DFT results

HSE06 run on Tl3DyAs2O6 (space group P-3m1, #164) (remark: 4f levels left out) finished: computed Eg^dir = 3.51 eV, computed band gap with SOC = 3.22 eV, computed direct band gap with SOC = 3.33 eV
r2SCAN run on LiThPt2Ga2 (space group P-3m1) finished: 4s-projected electron count per Ga site in the occupied bands = 1.2, mean energy of the filled gallium 4s states measured from the Fermi level = -6.77 eV, 4p-projected electron count per Ga site in the occupied bands = 2.3, mean energy of the filled gallium 4p states measured from the Fermi level = -3.22 eV